Simulation summary

Formula & Symmetry & System & Method & Remark & Result \\
\hline
MoP & P-6m2 & - & OFR2 & - & density of states within about 0.4 eV of the Fermi energy 0.410 states/eV per atom \\
hexagonal HfN$_6$Zr$_5$ & P$\bar{6}$m2 & - & r2SCAN+SOC & - & density of states within about 0.4 eV of the Fermi energy 0.258 states/eV per atom \\
tetragonal CMoV & I$\bar{4}$2d & at the lattice parameters of TiVC & r2SCAN+SOC & - & density of states within about 0.4 eV of the Fermi energy 0.709 states/eV per atom \\
Ga6P3NSb2 & Cm & - & PBEsol & - & density of states within about 0.4 eV of the Fermi energy 0.102 states/eV per atom; isotropic shear modulus μ (Hill approximation) 39.89 GPa; VRH Young's modulus 101.5 GPa; maximum zone-centre phonon frequency ω$_{max}$ of the modelled cell 508.9 cm-1; isotropic Poisson ratio (VRH) 0.273; H$_V$ (empirical estimate) 6.024 GPa \\
rhombohedral CFeN$_2$ & R$\bar{3}$m & - & WC & - & density of states within about 0.4 eV of the Fermi energy 0.497 states/eV per atom; maximum atom-resolved spin moment 3.404 Bohr magnetons \\
orthorhombic CaMn$_2$NP & Cmcm & - & AM05 & - & density of states within about 0.4 eV of the Fermi energy 0.702 states/eV per atom; spin polarisation near the Fermi level -16.34 %; maximum atom-resolved spin moment 0.986 Bohr magnetons \\
La6AlInC2 & Fm-3m & - & PBEsol & - & density of states within about 0.4 eV of the Fermi energy 0.807 states/eV per atom; isotropic shear modulus μ (Hill approximation) 35.75 GPa; VRH Young's modulus 89.44 GPa; maximum zone-centre phonon frequency ω$_{max}$ of the modelled cell 387.1 cm-1; isotropic Poisson ratio (VRH) 0.251; aggregate compressional wave velocity V$_P$ 4.206 km/s \\
monoclinic C$_2$N$_3$Nb$_6$O & Cm & -1.2% isotropic strain within the (001) plane & PBEsol & - & density of states within about 0.4 eV of the Fermi energy 0.155 states/eV per atom; E(ε) − E(0) 5.832 meV per atom; average in-plane stress (tensile positive) -6.984 GPa \\
Hf3In & Fmmm & - & vdW-DF3-opt1 & doubtful: the average over energy may be far from the value at the Fermi level itself, and can even change the other way & density of states within about 0.4 eV of the Fermi energy 0.832 states/eV per atom \\
rhombohedral Ge$_3$In$_2$S$_6$ & R3m & at the lattice parameters of Ge$_3$Bi$_2$S$_6$ & HSE06 & - & density of states within about 0.4 eV of the Fermi energy 0.139 states/eV per atom \\
monoclinic PdPtSTe$_3$ & Cm & - & SCAN+rVV10 & - & density of states within about 0.4 eV of the Fermi energy 0.421 states/eV per atom \\
cubic Co$_3$Mn$_4$Ni & Im$\bar{3}$m & - & HSE06 & - & density of states within about 0.4 eV of the Fermi energy 0.666 states/eV per atom; spin polarisation near the Fermi level -67.96 %; maximum atom-resolved spin moment 3.789 Bohr magnetons; ΔE$_{mix}$ vs. Pm$\bar{3}$m NiMn and Pm$\bar{3}$m CoMn 7.180 meV per atom \\